Computed values

Within PBEsol on HSE06 geometries, Ga-site Li neighboring Ga-site Ge in GaN (gallium mononitride) (charge 0, spin 1/2, about Cs symmetry, nucleus: Ga with 4 N at 1.93 to 1.96 Å, 1.94 Å from the atom with the most spin, mean of 2 alike) is found to have an e²qQ/h for ⁶⁹Ga of 13.6 MHz and a local spin population from Voronoi analysis of -0.002 electrons. Ga-site Mo in monoclinic gallium sesquioxide (charge 0, spin 3/2, on the Ga site with 6 O at a mean 2.00 Å, about Cs symmetry, nucleus: Ga with 4 O at 1.83 to 1.87 Å, 3.43 Å from the atom with the most spin, mean of 2 alike) was studied in HSE06, where its e²qQ/h for ⁶⁹Ga equals 15.1 MHz, its electric field gradient asymmetry parameter equals 0.68, its local spin population from Voronoi analysis equals 0.003 electrons, its s-projected spin magnetization within the atom's PAW sphere equals 0.002 electrons and its integrated p spin density inside the atomic PAW sphere equals 0.002 electrons.